First-principles data

r2SCAN+rVV10 gives a surface O atom (bonded to 2 Ti, and to Hf of the adsorbate; 1.4 Å below the adsorbate-free surface's top heavy atom; one of 2 alike) beside intact adsorbed HfF4 on hydroxylated anatase TiO2(001) slab with 4.7 terminally bound OH per nm² of surface (coverage 0.78 per nm²) (remark: the real surface's full reconstruction is left out) a shortest bond length O-Ti of 1.86 Å, a longest bond length O-Ti of 2.06 Å and a bond length O-Hf (to the adsorbate) of 2.14 Å.